Calculations on the 10 O atoms (those within 4 Å of the defect) at an O vacancy (charge +2; the missing O was bonded to 1 In, 2 Ga and 1 Zn; nearest metals In at 2.4 Å, Ga at 2.5 Å, Zn at 2.5 Å, Ga at 2.7 Å and Ga at 3.3 Å) in low-density a-InGaZnO<sub>4</sub> (ρ = 5.53 g/cm³) with DFT-r2SCAN (remark: not checked against measurements; a learned potential made the glass; without the cell's charged background, about 0.2 eV higher per unit of positive charge) yield a mean initial-state O 1s binding-energy shift (relative to the same atoms without the defect) of 0.14 eV.
Calculations on the calcium palladium silicide Ca<sub>4</sub>Pd<sub>4</sub>Si<sub>3</sub> [C2/c, monoclinic] (r2SCAN structure, axes b < c < a) with r2SCAN + Boltzmann transport with a constant mean free path (remark: this method missed its lab check; the bands' parts of the mean Hall coefficient nearly cancel, so unequal scattering could change even its sign) yield an apparent carrier density from the size of the mean Hall coefficient at 295 K of 2.31 ×10²² cm⁻³ and a Hall mobility at 295 K per nm of mean free path of 0.925 cm²/(V s).